When monoclinic ordered Hg0.4Cd0.4Zn0.2Te (space group C2) is calculated with r²SCAN, the elastic shear modulus is 16 GPa and the E is 42 GPa. When orthorhombic Ba1 O3 Zn2 (space group Cmc2_1) is calculated with HSEsol, the volume is 14.5 A^3/atom. We ran HSE06 on tetragonal ordered MgTe0.2Se0.8 (space group I-4m2) and found that its computed direct band gap is 2.96 eV and its computed SOC-corrected band gap is 2.69 eV. We ran r²SCAN on monoclinic Bi4 Pb7 Se13 (space group C2/m) and found that its crystallographic density Dx is 7.68 g/cm³, its signed distance to the hull of all other phases (positive above) is 5 meV atom⁻¹ and its E_coh per atom is 3.14 eV/atom. In the lab, it shows a density of 8.06 g/cm³ (monoclinic, single crystal, 100 K, calculated from X-ray cell, X-ray diffraction). When elpasolite Cs2NaScCl6 is calculated with r2SCAN+rVV10, the volume is 28.2 A^3/atom. We ran HSE06 on monoclinic Al4 Ga2 O9 (space group C2/m) and found that its computed direct band gap is 5.63 eV and its computed SOC-corrected band gap is 5.53 eV. We ran r²SCAN on orthorhombic Ni1 Si1 Zr1 (space group Pnma) and found that its heat of formation is -0.94 eV/atom. We ran r²SCAN on the (110) surface of tetragonal Ag1 Ga1 Mg2 Se4 (space group I-42m) and found that its electron affinity Eea calculated with a semilocal XC functional is 4.18 eV and its ionisation potential from a semi-local functional is 6.17 eV. When orthorhombic B10 Ba5 Rh14 (space group Fmmm) is calculated with r²SCAN, the elastic shear modulus is 88 GPa and the E is 225 GPa. When monoclinic Al2 O7 Si2 (space group P2_1/c) is calculated with G0W0@r2SCAN, the computed Eg^QP (G₀W₀) is 8.79 eV. When tetragonal As2 Cu2 Sr1 (space group I4/mmm) is calculated with r²SCAN, the magnetic moment is 0.00 μB per atom. When triclinic Bi7 O32 Re1 V8 (space group P1) is calculated with r²SCAN (remark: the magnetic order is undecided), the magnetic moment is 0.08 μB per atom. We ran G0W0@r2SCAN on Ca3Si2O7 (space group P21/c) and found that its computed direct–fundamental quasiparticle gap difference (G₀W₀, electron–hole interaction neglected) is 0.00 eV. We ran HSEsol on tetragonal ordered Ga1.875Al0.125TeSe4 (space group I-4) and found that its heat of formation is -0.52 eV/atom. When OsCu63 (space group Fm-3m) is calculated with r²SCAN, the magnetic moment is 0.00 μB per atom. When the (21-31) surface of La6UO12 (space group R-3) is calculated with r2SCAN+rVV10, the γ_surf is 1.05 J m⁻². When Zn3BeS4 (space group R3m) is calculated with r2SCAN+rVV10, the crystallographic density Dx is 3.82 g/cm³, the signed distance to the hull of all other phases (positive above) is 36 meV atom⁻¹ and the E_coh per atom is 3.66 eV/atom. We ran r2SCANh on trigonal Ag3 Cu1 Ge4 La12 S28 (space group P3) and found that its magnetic moment is 0.00 μB per atom. We ran PBEsol on orthorhombic CaVO3 (space group Pnma) (remark: the magnetic order is undecided) and found that its magnetic moment is 0.01 μB per atom. We ran r²SCAN on trigonal Co1 In24 O72 Si23 (space group P312) (remark: the magnetic order is undecided) and found that its magnetic moment is 0.01 μB per atom. We ran r²SCAN on orthorhombic Pd2 Sc1 (space group Fddd) and found that its crystallographic density Dx is 8.61 g/cm³, its signed distance to the hull of all other phases (positive above) is 53 meV atom⁻¹, its E_coh per atom is 4.93 eV/atom and its total density of states (TDOS) at EF is 0.43 per eV per atom. When the (010) surface of monoclinic O4 Sc1 Ta1 (space group C2/c) is calculated with band alignment (HSE06, as a correction to r2SCAN), the HSE06 electron injection barrier from cubic SiC is 0.59 eV, the HSE06 valence band offset (hole barrier) from cubic SiC is 2.61 eV and the HSE06 limiting barrier height for carriers from cubic SiC at the most stable facet is 0.59 eV. When perovskite SrTaO2N (space group I4/mcm) is calculated with r²SCAN, the heat of formation is -2.63 eV/atom. We ran r2SCAN, from the Fermi surface on trigonal N3 Ti1 Zr2 (space group P-3m1) and found that its mean plasma energy ħω_p is 6.91 eV. We ran r2SCAN+rVV10 on monoclinic As3 Cd1 Ge1 In1 (space group Cm) and found that its B0 is 61 GPa. When tetragonal Cs2 K2 O5 Te1 (space group P4_2/mnm) is calculated with HSE06, the computed electronic band gap is 3.95 eV. We ran r²SCAN on orthorhombic C3 O1 Zr4 (space group Cmmm) and found that its crystallographic density Dx is 6.74 g/cm³, its signed distance to the hull of all other phases (positive above) is 6 meV atom⁻¹, its E_coh per atom is 7.57 eV/atom and its total density of states (TDOS) at EF is 0.22 per eV per atom. We ran HSEsol on tetragonal Ag1 La1 O4 Ti1 (space group P4/nmm) and found that its heat of formation is -2.74 eV/atom. We ran r²SCAN on the (101) surface of tetragonal F4 Hg1 Rb2 (space group I4/mmm) and found that its γ_surf is 0.26 J m⁻². We ran r2SCAN+rVV10 on the (001) surface of tetragonal Ag1 In2 P1 Se2 (space group I-4m2) and found that its ionization potential (IP) is 5.32 eV. We ran r²SCAN on the (010) surface of NbSi15B8P8 (space group C2) and found that its γ_surf is 1.59 J m⁻². When the (010) surface of orthorhombic Ga1 Sc2 Te1 (space group Cmcm) is calculated with r²SCAN, the workfunction is 3.78 eV.